At the DFT-PBEsol level, tetragonal VNa2KO8 in I-42m, #121 (remark: doubtful: the cell and its end members may not have kept one structure) shows an E_mix (ref. K3VO8 and Na3VO8, both I-42m) of 11.94 meV atom⁻¹.